Formula, Case, Theory, Computed VBM–CBM gap [eV], observed
InN, "(0001) biaxial strain, ε = +0.5%", GGA-PBEsol, 0.00, unstrained InN (P63mc): band gap 0.7 eV (approximate)